crystal, system, functional, remark, Bader charge on Hf in the ground state [e], "Bader charge on Hf in the core-hole state, including the charge of the hole [e]"
amorphous HfO2 with 6.7 OH per nm², "surface Hf atom (bonded to 6 O, and to O of the adsorbate; 3.3 Å below the adsorbate-free surface's top heavy atom; one of 2 alike) beside intact adsorbed Ti(OMe)4, coverage 0.84 per nm²", r²SCAN on r²SCAN+rVV10 geometries, "one small patch, and a learned potential made the glass; a bond of the surface opens", 2.63, 2.77